Calculated properties

r2SCAN predicts that Ti2CO [P-3m1] has a calculated density of 5.144 g/cm3, an average nearest-neighbor distance ⟨d_NN⟩ of 2.104 Å, an a-axis lattice constant of 3.064 Å, a c lattice constant of 14.74 Å and a ⟨d⟩ from the O site to its 6 NNs of 2.173 Å.